Simulation summary

r2SCAN+SOC run on TiNb3Mo4 (space group Pmmm, orthorhombic) finished: ΔE_f = -0.1 eV/atom